DFT results

crystal & symmetry & case & method & remark & isotropic ¹¹⁹Sn hyperfine coupling constant A_iso [MHz] & anisotropic ¹¹⁹Sn hyperfine coupling constant b (A∥ = a + 2b) [MHz] \\
\hline
rutile SnO₂ & P4₂/mnm, No. 136 & pair made of Sn-site Al and Sn-site Ga, charge -1, spin 1/2, about Cs symmetry, nucleus: Sn with 6 O at 2.04 to 2.19 Å, 2.19 Å from the atom with the most spin & PBEsol on HSE06 geometries & the isotropic part lacks core polarization & 188 & 5.92 \\